RuH adsorbate on Ru(0001)
functional: optB88-vdW//rev-vdW-DF2
remark: the same calculation in rev-vdW-DF2 missed its lab check
formation energy (against Ru(s) and H2(g)): 0.93 eV

neutral Ta atom interacting with a second neutral Ta atom in vacuum, lowest electronic state found, head-on collision, by centre-of-mass energy
functional: scalar-relativistic r²SCAN
remark: not checked against measurements
distance of closest approach (at 300 eV): 0.969 Å
distance of closest approach (at 1000 eV): 0.750 Å
distance of closest approach (at 3000 eV): 0.573 Å

carbon-doped oxide (SiCOH) with one CH3 for every three Si (amorphous Si30C10O55H30 model), reaction Si-O + H2O → Si-OH + H-O of one molecule with one Si-O bond, at one 1.62 Å bond picked for a low transition state, with the attacked Si bonded to 4 O, and the leaving O to 2 Si at an angle of 122° to the bond
functional: transition-state theory on r²SCAN+rVV10
remark: not checked against measurements; the glass is a bond-switching model; no tunnelling or back reaction
log10 of the prefactor in s⁻¹ (including the zero-point term, 25 °C): 12.5
log10 of the rate constant in s⁻¹ (once the molecule is beside the bond, 400 °C): 4.5
log10 of the rate per bond in s⁻¹ (in equilibrium with the gas at 1 bar, 400 °C): 1.3
log10 of the prefactor in s⁻¹ (including the zero-point term, 400 °C): 11.5
log10 of the rate constant in s⁻¹ (once the molecule is beside the bond, 900 °C): 7.2
log10 of the rate per bond in s⁻¹ (in equilibrium with the gas at 1 bar, 900 °C): 3.1

single Mo atom on free-standing graphene with a six-atom vacancy (one ring removed) whose 6 edge atoms are substituted by N, where it lands
functional: r²SCAN+rVV10
remark: the spin state depends on the k-mesh
Hirshfeld moment of Mo: 3.52 μB
net spin moment: 2.16 μB

isolated F⁰–Re⁰ atom pair, lowest electronic state found, spin-unrestricted
functional: scalar-relativistic r²SCAN
net number of unpaired spins (0.5 Å apart): 2
net number of unpaired spins (0.6 Å apart): 2
net number of unpaired spins (0.7 Å apart): 0.00
net number of unpaired spins (0.8 Å apart): 0.00
net number of unpaired spins (0.9 Å apart): 0.00
net number of unpaired spins (1 Å apart): 0.00

reaction Ti(N(CH3)2)2(HCl)(NH)* → Ti(N(CH3)2)2(NH)* + HCl* on N/Ti-terminated TiN(100)
functional: optB88-vdW//rev-vdW-DF2
remark: the same calculation in rev-vdW-DF2 missed its lab check; only an estimate, as no saddle converged; a reactant or product has no intact minimum; further bonds break past the saddle
activation barrier from the adsorbed reactant: 0.23 eV

F-43m InAs host with magnesium incorporated at 3.7% of the indium lattice positions (6.6×10²⁰ cm⁻³), periodic array of neutral dopants, at the undoped r2SCAN+rVV10 lattice, no spin-orbit coupling
functional: r²SCAN
remark: not checked against measurements
Fermi level below the valence band edge: 0.193 eV
Fermi level below the conduction band edge: 0.397 eV

α-cristobalite SiO2(101) with a single-silanol density of 4.9 nm⁻², band of the bend of OH bonded to Hf and Si (one mode per cell) at the reacting site after the step O-HfCl3* + H2S → O-HfCl2(SH)* + HCl (earlier: HfCl4 binds at O-H and loses Cl as HCl), 1.6 nm² cell
functional: rev-vdW-DF2
remark: such values missed their lab check in r2SCAN+rVV10; the product may have lower forms
harmonic wavenumber: 1082 cm-1

bare C54-TiSi2(001) slab, HfCl4 adsorbed on a full inhibitor layer of pyridine (bound by pyridine → C5H4N* + H*; 3.8 per nm²), 1.57 nm² cell, gas at 10 Pa
functional: transition-state theory on r²SCAN+rVV10
remark: not checked against measurements; the slab has a lower form; with estimated vibrations
log10 of the equilibrium fractional coverage by the intact molecule, ignoring reactions (250 °C): -8.5

wurtzite AlN co-doped with Zn (8.33% of cation sites) and Si (8.33% of cation sites), (0001) film at +1% biaxial strain, one quasi-random Al40Zn4Si4N48 cell
functional: LDA
remark: the same calculation in r2SCAN+rVV10 missed its lab check
electromechanical coupling kt²: 9.1 %

tetragonal polymorph (P42/nmc) of ZrO2 alloyed with silicon on 12.5% of the metal sites with the solute atoms clustered next to one another, stress-free, Zr28Si4O64 cell
functional: HSE06 on r²SCAN+rVV10 geometries
remark: the same calculation in r2SCAN+rVV10 missed its lab check; the monoclinic phase is strongly distorted; the tetragonal cell is distorted, and is tetragonal only on average
energy relative to the monoclinic phase: -6.7 meV per formula unit

Si0.5Ge0.5(100)(2×1) with one Cl per dimer atom, after Cl-to-F exchange of 0.8 Cl/nm², 1.23 nm² cell
functional: r²SCAN+rVV10
remark: one random arrangement of the alloy; this method missed its lab check on level shifts
shift of the vacuum level from the unmodified surface (against the potential deep in the slab): 0.07 eV

wurtzite-type AlN with lutetium substituted on 16.7% of the cation sites, (0001) film at +2% biaxial strain, one quasi-random Al40Lu8N48 cell, lowest unconstrained path found for polarization reversal in 48 formula units
functional: HSE06 on r²SCAN+rVV10 geometries
computed band gap (at the transition state): 4.18 eV

a-Si3N4 with 4.3 NH2 sites and 4.3 NH sites per nm² of surface, C atom (bonded to 3 H and N; one of 8 alike) of intact adsorbed Mo(NMe2)4, coverage 0.86 per nm²
functional: HSE06 ΔSCF on r²SCAN+rVV10 geometries
remark: its lab check passed, but had no case like this; one small patch, and a learned potential made the glass; the surface is metastable, as it has a lower form; partly dissociated, with a bond stretched by over 18%; a bond of the surface opens
core-level C 1s binding energy (from the vacuum level of the adsorbate-free surface, calibrated to one measured line): 290.02 eV

solid C3H6Cl6Ge3 (SMILES [Cl][Ge]1([Cl])[CH2][Ge]([Cl])([Cl])[CH2][Ge]([Cl])([Cl])[CH2]1), molecular crystal, space group P-1, 2 formula units per primitive cell, hypothetical packing copied from the Si analogue
functional: r²SCAN+rVV10//rev-vdW-DF2
remark: the same calculation in rev-vdW-DF2 missed its lab check on differences between like compounds
static sublimation energy (no vibrations): 116.7 kJ/mol
sublimation enthalpy at 298 K: 112.1 kJ/mol

diamond cubic Si (space group Fd-3m), pair made of Ga on a lattice site and a lattice vacancy (GaSi–VSi), charge -1, spin 1, about C3v symmetry, nucleus: Si with 3 Si at 2.37 Å, with the most spin, mean of 3 alike
functional: HSE06
remark: the isotropic part lacks core polarization
principal ²⁹Si hyperfine value (smallest in size): -208 MHz
principal ²⁹Si hyperfine value (middle in size): -209 MHz
principal ²⁹Si hyperfine value (largest in size): -266 MHz

Sm-doped polar orthorhombic Hf0.5Zr0.5O2 (Pca2₁) with Sm on 6.25% of cation sites and charge-compensating vacancies on 1.56% of O sites, stress-free, one quasi-random Hf15Zr15Sm2O63 cell
functional: r²SCAN+rVV10
remark: not checked against measurements
Hill bulk modulus: 208 GPa
Hill shear modulus: 104 GPa

rhombohedral Sb2Te3 (space group R-3m), P interstitial defect (P_i)
functional: r²SCAN+rVV10
distance from the P atom to its nearest neighbour, Te (charge -1): 2.41 Å

orthorhombic HfZrO4 (space group Cmmm), substitutional As impurity at the O site (AsO), on the 4g site with 1 Hf + 2 Zr neighbours at a mean 2.10 Å
functional: r²SCAN with HSE06 band edges
remark: a further charge may be stable; this method missed its lab check
highest stable charge: 5 e
lowest stable charge: -1 e

O in place of one Rh atom 0.7 Å below the stepped Rh(211) surface, O relaxes off the site
functional: RPBE on rescaled rev-vdW-DF2 geometries
remark: the same calculation in rev-vdW-DF2 missed its lab check on pure metals; metastable, as the impurity lies lower away from the site
substitution energy (O taken from gaseous H2O minus H2, Rh returned to solid Rh): 1.94 eV
segregation energy (from the like site 4.5 Å deep, negative if this site is favored): -1.93 eV

clean α-Al2O3(0001), surface Al atom (bonded to 3 O, and to Cl of the adsorbate; 0.4 Å above the adsorbate-free surface's top heavy atom; one of 3 alike) beside intact adsorbed HfCl4, coverage 0.73 per nm²
functional: PBEsol ΔSCF on r²SCAN+rVV10 geometries
remark: its lab check passed, but had no case like this; its calibration, in a metal, may not carry over; at best metastable, as a reacted form is lower
core-level Al 2p3/2 binding energy (from the vacuum level of the adsorbate-free surface, calibrated to one measured line): 78.94 eV

the gas-phase reaction SnCl3(SH) → SnCl3 + SH
functional: a collision-limit estimate on PBE0-D3(BJ)
remark: not checked against measurements
log10 of an upper bound on the high-pressure rate constant in s⁻¹ (200 °C): -12.9
log10 of an upper bound on the high-pressure rate constant in s⁻¹ (300 °C): -7.6
log10 of an upper bound on the high-pressure rate constant in s⁻¹ (400 °C): -3.9

HfO2 (space group Pca21), F on O's site, on the O site with 3 Hf neighbours at a mean 2.10 Å, net spin 0 μB at charge +1 and 1 μB at charge 0
functional: HISS + one-dimensional multiphonon theory with HSE06 coupling
remark: one charge is never the lowest (negative U); from an extrapolated curve; near or past the s-wave limit, so it only shows fast capture; such values missed their lab check badly, and real capture can be far faster
direct multiphonon capture cross-section at 300 K (electron capture at charge +1): 4.3e-14 cm²

amorphous oxide with a metal composition of In:Ga:Zn = 3:1:2, O atom (of a hydroxyl; neighbours Ga at 1.92 Å (which has 5 O), Zn at 1.94 Å (5 O); H at 0.988 Å; 0.99 Å from the defect) at an O vacancy holding two H (charge +2; as one H on metal and a hydroxyl; the missing O was bonded to 2 In and 1 Ga; nearest metals In at 2.1 Å, In at 2.4 Å, Ga at 2.4 Å, Ga at 3.2 Å and Zn at 3.5 Å)
functional: HSE06 ΔSCF on r²SCAN geometries
remark: a learned potential made the glass; without the cell's charged background, about 0.2 eV higher per unit of positive charge
core-level O 1s binding-energy shift (relative to its element's mean in the defect-free film): 1.30 eV

orthorhombic YNiAl3 (space group Pnma), r2SCAN structure, axes b < a < c
functional: r²SCAN + Boltzmann transport with a constant mean free path
remark: not checked against measurements
transverse orbital magnetoresistance Δρ/ρ (averaged over three axes, with field times mean free path at 100 T nm): 2.0 %
transverse orbital magnetoresistance Δρ/ρ (averaged over three axes, with field times mean free path at 1000 T nm): 44 %
longitudinal orbital magnetoresistance Δρ/ρ (averaged over three axes, with field times mean free path at 100 T nm): 0.67 %
longitudinal orbital magnetoresistance Δρ/ρ (averaged over three axes, with field times mean free path at 1000 T nm): 12 %

low-density a-InGaZnO4 (ρ = 5.24 g/cm³), O atom (bonded to 1 In and 2 Ga; 2.73 Å from the defect) at interstitial H (charge -1; as a hydroxyl; nearest metals In at 2.6 Å, Zn at 2.6 Å, Ga at 3.0 Å, Ga at 3.0 Å and Ga at 3.1 Å)
functional: r²SCAN
remark: such values missed their lab check; a learned potential made the glass; metals trap two of the electrons, and in HSE06 such forms are almost never as stable as charge +1
quadrupole coupling C_Q of ¹⁷O: 4.62 MHz
field-gradient asymmetry η: 0.79

amorphous oxide with a metal composition of In:Ga:Zn = 4:1:1, O atom (neighbours Ga at 1.96 Å (which has 4 O), Zn at 2.01 Å (4 O), In at 2.05 Å (4 O); 1.81 Å from the defect) at an O vacancy (charge +2; the missing O was bonded to 3 In and 1 Ga; nearest metals Ga at 1.6 Å, In at 2.1 Å, In at 2.5 Å, In at 2.8 Å and In at 3.3 Å)
functional: HSE06 on r²SCAN geometries
remark: such values missed their lab check; a learned potential made the glass
quadrupole coupling C_Q of ¹⁷O: 4.51 MHz
field-gradient asymmetry η: 0.61

a-In-Ga-O (cation ratio In:Ga = 1:5), O atom (neighbours Ga at 1.87 Å (which has 4 O), Ga at 1.89 Å (4 O), In at 2.11 Å (5 O); 2.23 Å from the defect) at an O vacancy (charge 0; the missing O was bonded to 3 Ga; nearest metals Ga at 1.5 Å, Ga at 1.6 Å, Ga at 2.3 Å, In at 3.1 Å and Ga at 3.4 Å)
functional: HSE06 ΔSCF on r²SCAN geometries
remark: not checked against measurements; a learned potential made the glass
core-level O 1s binding-energy shift (relative to its element's mean in the defect-free film): 0.51 eV

substitutionally doped 2H-MoTe2 (P63/mmc, P on Te, site fraction 6.25%, N_P = 1.6×10²¹ cm⁻³), bulk layered crystal, periodic array of neutral dopants, at the undoped r2SCAN+rVV10 lattice, no spin-orbit coupling
functional: TASK on r²SCAN+rVV10 geometries
remark: not checked against measurements; its carriers are neither clearly free nor bound
band velocity relative to the undoped band's (corrected for the array's band folding, valence band, at the level that one hole per dopant would reach): 1.02
spectral weight kept by the unfolded band (valence band, at the level that one hole per dopant would reach): 74 %
share of the band on P (valence band, at the level that one hole per dopant would reach): 3.1 %
share of the band on the replaced atom before doping (valence band, at the level that one hole per dopant would reach): 1.1 %

monoclinic WO3 (space group P21/c), substitutional P impurity at the W site (PW)
functional: r²SCAN
Bader charge of the P atom (defect charge +3): 3.93 e
Bader charge of the P atom (defect charge +2): 3.89 e
Bader charge of the P atom (defect charge -1): 3.90 e

ferroelectric t-KNbO3(001) (P4mm) between (001)-oriented platinum plates with no voltage across them, 17 cation planes thick, ending in KO, fcc Pt strained to fit the film, abrupt single-domain model
functional: TASK on r²SCAN+rVV10 geometries
remark: the same calculation in r2SCAN+rVV10 missed its lab check; includes any change in the interface's bonding
change in the electron barrier on polarization switching (pointing away from the electrode minus toward it): 0.94 eV

c-BN, Al interstitial defect (Al_i), charge +3, no free-carrier scattering
functional: HSE06 (partly with r²SCAN force constants) + T-matrix and Boltzmann transport
remark: the same calculation in r2SCAN missed its lab check on dopants that give free carriers; the defect's scattering is probably a little low
lattice thermal conductivity at 300 K (1e17 defects/cm³): 900 W/(m K)
lattice thermal conductivity at 300 K (1e18 defects/cm³): 863 W/(m K)
lattice thermal conductivity at 300 K (1e19 defects/cm³): 657 W/(m K)
lattice thermal conductivity at 300 K (1e20 defects/cm³): 309 W/(m K)
lattice thermal conductivity at 300 K (1e21 defects/cm³): 113 W/(m K)